crystal; system; theory; remark; result
V_O with 2 N substituting for 2 adjacent O, near the amorphous HfO2/amorphous In2O3 interface; d_int = 2.0 Å (in a-HfO2, from interface #1); r²SCAN; "one site in one model; includes a wider rearrangement of the stack; the same calculation in HSE06 missed its lab check"; (+3/+2) charge transition level above the a-In2O3 VBM 1.08 eV
SiHF/Ir(111) adsorption system; -; rev-vdW-DF2; this method missed its lab check; ΔE_f (vs. HF(g), SiH4(g), H2(g)) -2.96 eV
amorphous Si3N4 with surface densities of 4.3 NH2 and 4.3 NH per nm²; "reaction Ru(PhEt)(Et-chd) → Ru(PhEt)* + Et-chd (Ru(PhEt)(Et-chd) = (1-ethyl-1,4-cyclohexadiene)(ethylbenzene)ruthenium) at a full inhibitor layer of acetic acid (bound by AcOH + NH2* → C2H3O2* + NH3; 4.3 per nm²), simulation cell cross-section 1.16 nm²"; ωB97M-V//r2SCAN+rVV10; "not checked against measurements; a spectator ligand has slipped on or left its metal; its edge-sharing tetrahedra may be unusually reactive; one patch of a glass that a learned potential made; the separated products may be too high; the slab has a lower form"; reaction energy including product desorption, relative to the separated reactants 1.95 eV
α-cristobalite SiO2(101) with 4.9 single silanols per nm²; "etch step (*O)SiF3 + CF4(g) → *OCF3 + SiF4(g) (CF4 breaking the last Si-O back bond; once the site has reacted with 2 HF), 1.63 nm² cell"; HSE06-D3(BJ)//r2SCAN+rVV10 with a ωB97M-V cluster correction; r2SCAN+rVV10 missed its lab check on barriers; "activation energy from the adsorbed state 3.12 eV; transition-state energy minus the sum of the isolated reactant energies 2.94 eV; ΔE‡_rev (adsorbed products → TS) 3.04 eV; largest forward energy span between any two states of the reaction profile, including desorption 3.12 eV"
TS(InCl3 + SiH4 → In(SiH3)Cl2 + HCl, gas-phase silylation); via the spin-singlet route; ωB97X-D3(BJ); -; "imaginary frequency magnitude 1218 cm^-1; length of the additional In-H bond between the two reactants 2.01 Å; Mayer bond order of the additional In–H bond between the two reactants 0.15; Hirshfeld charge of the first reactant fragment -0.10 e"
Si(OEt)4 adsorbed on bare NiSi(010), in the setting Pnma, whose b is the shortest axis; 0.44 intact molecules per nm²; vdW-DF2; "not checked against measurements; the thin slab distorts; the surface is metastable, as it has a lower form"; E_ad (negative values indicate attraction to the surface) -0.72 eV
amorphous In-Zn mixed oxide with a molar In-to-Zn ratio of 1:1; "O atom (bonded to 2 In and 2 Zn; 3.63 Å from the defect) at an O vacancy (charge 0; the missing O was bonded to 1 In and 3 Zn; nearest metals Zn at 1.4 Å, Zn at 1.8 Å, Zn at 1.9 Å, In at 2.3 Å and Zn at 3.0 Å)"; HSE06 on r2SCAN geometries; "such values missed their lab check; a learned potential made the glass"; oxygen-17 quadrupolar coupling C_Q 2.46 MHz
F-covered Rh(111) (4.0 F atoms per nm² on the terrace); etch step *RhF2 + *F → RhF3(g) (the Rh is an adatom, and takes F from the terrace), 0.99 nm^2 surface supercell; transition-state theory on r2SCAN+rVV10; "not checked against measurements; its electronic state is in doubt; r2SCAN+rVV10's magnetism here may be an artefact; the products lie above the transition state"; "log10 of the rate constant for crossing the barrier (in s⁻¹) at 25 °C 6.9; log10 of the rate constant for crossing the barrier (in s⁻¹) at 250 °C 9.5; log10 of the rate constant for crossing the barrier (in s⁻¹) at 600 °C 10.9"